* C in Fd3̄m, F substitutional, charge state -1, 2 unpaired electrons: PBEsol (remark: from a small supercell, whose images affect the defect strongly) distance from F to C (the nearest C) 1.35 Å, stretching force constant between F and C (the nearest C) 24.1 eV/Å², distance from F to C (the 2nd to 4th nearest C) 2.00 Å, stretching force constant between F and C (the 2nd to 4th nearest C) 8.1 eV/Å²